Within BEEF-vdW on rev-vdW-DF2 geometries, an ordered monolayer of the carboxylic acid C7H6O2 (R-COOH → RCOO* + H*, R = phenyl, H* on a surface anion) on clean (1̄11) surface of monoclinic HfO₂ (remark: not checked against measurements; a small difference, which magnifies errors) is found to have a ΔE per added molecule (2.29 → 4.58 molecules/nm², ΔE < 0 favorable) of -1.5 eV. An inhibitor layer of (3-aminopropyl)triethoxysilane (bound by APTES + OH* → SiC9H22NO3* + H2O) on a-Al₂O₃ with a surface OH coverage of 7.2 per nm² (surface cell area 1.11 nm²) was studied in rev-vdW-DF2//r2SCAN+rVV10 (remark: r2SCAN+rVV10 missed its lab check on layers' densities and losses; another form of the layer is likelier; one patch of a glass that a learned potential made; some protons have moved; the full layer is unfavourable at 200 °C and 100 Pa; the slab has a lower form), where its reaction energy per added molecule from 1.8 to 2.7 per nm² equals -0.15 eV and its reaction energy per added molecule from 2.7 to 3.6 per nm² equals 1.66 eV. An inhibitor layer of 1,3-dimethylimidazol-2-ylidene (bound by IMe → C5H7N2* + ½ H2) on TiN(100) (clean surface) (surface cell area 1.78 nm²) was studied in rev-vdW-DF2//r2SCAN+rVV10 (remark: r2SCAN+rVV10 missed its lab check on layers' densities and losses), where its reaction energy per added molecule from 0 to 0.6 per nm² equals -1.22 eV, its reaction energy per added molecule from 0.6 to 1.1 per nm² equals -1.35 eV, its reaction energy per added molecule from 1.1 to 1.7 per nm² equals -1.37 eV, its reaction energy per added molecule from 1.7 to 2.2 per nm² equals -1.38 eV, its reaction energy per added molecule from 2.2 to 2.8 per nm² equals -1.40 eV and its reaction energy per added molecule from 2.8 to 3.4 per nm² equals -1.10 eV. Within RPBE//r2SCAN+rVV10, an inhibitor layer of CF3C2H4SH (bound by CF3C2H4SH → C3H4SF3* + ½ H2) on clean ruthenium (0001) surface (surface cell area 1.57 nm²) (remark: r2SCAN+rVV10 missed its lab check on layers' densities and losses) is found to have a reaction energy per added molecule from 0 to 0.6 per nm² of -1.55 eV, a reaction energy per added molecule from 0.6 to 1.3 per nm² of -1.44 eV, a reaction energy per added molecule from 1.3 to 1.9 per nm² of -1.17 eV, a reaction energy per added molecule from 1.9 to 2.5 per nm² of -1.17 eV, a reaction energy per added molecule from 2.5 to 3.2 per nm² of -0.96 eV and a reaction energy per added molecule from 3.2 to 3.8 per nm² of -0.94 eV.